Within r²SCAN with HSE06 band edges, LaSi in contact with Si(100), with interfacial Pt (remark: this method failed its lab check) is found to have a ΦBn of 0.26 eV and a ΦBp of 0.86 eV.
Within r²SCAN+rVV10 with HSE06 band edges, a film of Ti3AlC(100) on AlSb(110) (remark: this method failed a lab check: a barrier's change between two metals on one substrate) is found to have a ΦBn of 0.60 eV and a ΦBp of 0.96 eV.